(1 0 0)-oriented orthorhombic In3GaAlSb5 surface (space group Imm2, No. 44), film 6.8 angstroms in thickness / HISS / EA 4.43 eV
cubic Cu3TaTe4 (space group P-43m, No. 215), point defect Bi_{Te}, site fraction 1/16 / GGA-PBEsol / substitutional energy 1.72 eV
rhombohedral Ga4Al2PBi5 (space group R3, No. 146) / GGA-PBEsol / average volume per atom 29.4 Å^3/atom
NdIr2Ge2 (space group P4/nmm) / HISS / net magnetic moment μ 0.62 μ_B/atom
alpha-cristobalite SiO2 (space group P41212), (101) surface, 12.3 Å film / WC / EA 2.22 eV; vs expt.: SiO2 (phase not stated): electron affinity = 0.9 eV
(11-20)-oriented trigonal Ga3AlPSb3 surface (space group P3m1, No. 156), film 10.5 angstroms in thickness / r2SCAN+SOC / EA 3.90 eV
(1 0 0)-oriented tetragonal ordered Cd0.8Zn0.2Te surface (space group I-4, No. 82), film 10.1 angstroms in thickness / HSE / γ_surf 0.49 J m⁻²
Bi2Si3O9 (space group P63/m), Ir substituting for Bi, 1 in 4 / r²SCAN / substitutional energy 4.55 eV
monoclinic V2O3 (space group C2/m, No. 12) / r²SCAN / length of lattice vector a 10.87 Å / lattice parameter b 2.740 Å / cell length c 6.811 Å / density ρ 5.236 g/cc / avg. NN distance r_NN 1.893 Å / angle between the a and c axes of the conventional cell 110.4 deg; vs expt.: V2O3 (corundum, R-3c): density = 4.87 g/cm³ (given as specific gravity)
NpCo2Si2 (space group I4/mmm), As substituting for Si, 1 in 10 / rVV10 (remark: not the ground state) / substitutional energy 0.27 eV
tetragonal ordered InP0.8As0.2 (space group I-4, No. 82) / PET-OMat-S (machine-learned potential) / average volume per atom 27.1 Å^3/atom
TaSn2SSe5 (space group Cm), neutral Se vacancy (site 3 of 5), 27-atom cell / r2SCAN+rVV10 / average DOS within approximately ±0.4 eV of the Fermi level 0.301 states/eV per atom
tetragonal perovskite SrHfO3 / optB86b-vdW / calculated largest spacing between adjacent energy levels near the Fermi level 4.122 eV / calculated gap between the highest occupied and lowest unoccupied levels 4.122 eV; vs expt.: SrHfO3 (cubic perovskite, Pm-3m): band gap = 6.1 eV
(1 0 0)-oriented orthorhombic AgIn2SbTe2 surface (space group Cmc2_1, No. 36), film 13.7 angstroms in thickness / GGA-PBEsol / ionisation energy 4.42 eV
trigonal BaAl2Ti2O8 (space group P-3, No. 147) / GGA-PBEsol (remark: doubtful) / directional harmonic mean hole mass ⟨1/m_h*⟩⁻¹ 3.923 m₀
tetragonal La4Ag2O (space group I4/mmm, No. 139) / MACE-MPA-0 (machine-learned potential) (remark: without LO-TO splitting) / top zone-centre optical mode 218 cm-1
orthorhombic InGa4N4Sb (space group Imm2, No. 44) / PET-OMat-S (machine-learned potential) / average volume per atom 15.2 Å^3/atom
(1 0 0)-oriented tetragonal ordered Sc0.5Al0.5N surface (space group P4/nmm, No. 129), film 12.3 angstroms in thickness / HSEsol / calculated direct band gap 1.765 eV
tetragonal Cu2VS4 (space group P-42m, No. 111) / rev-vdW-DF2 / average DOS within approximately ±0.4 eV of the Fermi level 0.642 states/eV per atom
monoclinic PdFe6 (space group C2/m, No. 12) / r²SCAN / calculated bandgap 0.00 eV
tetragonal CaMgIn (space group P4/nmm, No. 129) / MACE-MPA-0 (machine-learned potential) / elastic tensor component C44 20.44 GPa / polycrystalline Poisson's ratio ν (Hill average) 0.296
(11-20)-oriented hexagonal UCuGe surface (space group P-6m2, No. 187), film 6.1 angstroms in thickness / HSE / calculated bandgap 0.00 eV
(0001)-oriented rhombohedral Sc4RhNi2 surface (space group R-3m, No. 166), film 21.6 angstroms in thickness / r²SCAN / vacuum work function 2.65 eV
hexagonal Zr5In3 (space group P6_3/mcm, No. 193) / HSE / average DOS within approximately ±0.4 eV of the Fermi level 0.772 states/eV per atom